First-principles data

inverse Heusler AlCoMn₂, ε_biax = +2.4% in the (001) plane, all other strains zero / DFT-PBE (remark: doubtful) / highest spin moment of any atom: 2.579 μ_B
Ba₂FeNbO₆ (P4/mmm, no. 123), P4/mmm ordered phase, 67% dissimilar pairs / LDA+U / highest spin moment of any atom: 4.172 μ_B
Au₆B₂Gd₃Pt (R-3m, no. 166) / PBE+U / highest spin moment of any atom: 7.040 μ_B
LiEuIr (Pnma) / PBE+U / highest spin moment of any atom: 6.700 μ_B
AgBaCoIn₂ (I4mm, no. 107) / DFT-PBEsol (remark: doubtful) / highest spin moment of any atom: 0.433 μ_B
CoZrH3 (Cmcm), spins ferromagnetic / DFT (LDA) (remark: doubtful) / highest spin moment of any atom: 0.000 μ_B
La2MnVO6 (R-3) / DFT-PBE / highest spin moment of any atom: 4.057 μ_B
AlFeLa₂O₆ (P4/mmm, no. 123), under an applied pressure of 10 GPa / BLYP (remark: doubtful) / highest spin moment of any atom: 1.833 μ_B
CoN₄Sc₂Si (P-6m2, no. 187) / DFT-PBEsol (remark: doubtful) / highest spin moment of any atom: 1.084 μ_B
Al₂CrN₃ (Pmmn, no. 59), constrained to the TiAl₂N₃ lattice / DFT (r2SCAN) / highest spin moment of any atom: 2.842 μ_B
B₃Co₄Fe₃Y₂ (P6/mmm, no. 191) / DFT-PBE / highest spin moment of any atom: 1.640 μ_B
F₉Mn₂NiRb₃ (P6₃/mmc, no. 194) / DFT (r2SCAN) / highest spin moment of any atom: 4.580 μ_B
F₇FeLi₄ (F-43m, no. 216) / DFT-PBEsol / highest spin moment of any atom: 4.156 μ_B
Ag₃As₂MnO₈ (C2/c, no. 15) / DFT (r2SCAN) / highest spin moment of any atom: 3.780 μ_B
Na₃O₈P₂V (C2/c, no. 15) / PBE+U / highest spin moment of any atom: 1.890 μ_B
Br₂Co, 2D sheet / hybrid DFT (HSE06) / highest spin moment of any atom: 2.652 μ_B
pyrochlore Mn₂O₇Y₂, ferromagnetic / DFT (r2SCAN) / highest spin moment of any atom: 2.697 μ_B
LaTiAl2O6 (I-42m), at 1.5 GPa / DFT-PBE / highest spin moment of any atom: 0.710 μ_B
O3-type CrNaO₂, uniaxially strained by -3% along [1-100] / DFT-PBEsol (remark: not the ground state) / highest spin moment of any atom: 2.817 μ_B / strain energy: 7.929 meV/atom / stress along the uniaxial loading direction (positive for tension): -8.140 GPa
Li2MnFeO4 (P2), -1% biaxial strain in the (001) plane / DFT-PBE / highest spin moment of any atom: 3.512 μ_B / strain energy: 1.182 meV/atom / average in-plane stress (tensile positive): -2.104 GPa
MnSbS3 (R-3) / optB88-vdW+U / highest spin moment of any atom: 3.678 μ_B
Co₂Ni₇Y₃ (R-3m, no. 166) / DFT-PBE / highest spin moment of any atom: 1.410 μ_B
GdRhAg12 (Fm-3c) / PBE+U / highest spin moment of any atom: 6.980 μ_B
AgKNiO₂ (Cccm, no. 66) / DFT (r2SCAN) / highest spin moment of any atom: 1.580 μ_B
CrF₆K₂Tl (Fm-3m, no. 225) / PBE+U / highest spin moment of any atom: 2.920 μ_B
CoLiMo₂O₈ (C2/c, no. 15) / DFT (r2SCAN) / highest spin moment of any atom: 3.010 μ_B
rutile-type F₂Fe / DFT-PBE / highest spin moment of any atom: 3.313 μ_B [lab value: ordered moment = 4 μB (for Fe, 23 K)]
Na5FeGe2O8 (C2) / PBE+U / highest spin moment of any atom: 4.220 μ_B
CrO₄PRb (Pna2₁, no. 33) / PBE+U / highest spin moment of any atom: 3.730 μ_B
calcite-type BO₃V / DFT (r2SCAN) / highest spin moment of any atom: 1.910 μ_B
ClCrO, 2D sheet, in-plane strain: +1.6%, biaxial / RPBE+U / highest spin moment of any atom: 3.032 μ_B / strain energy: 4.900 meV/atom / mean in-plane 2D stress (positive = tensile): 2.385 N/m
CdFeNiO4 (Cmcm) / PBE+U / highest spin moment of any atom: 4.140 μ_B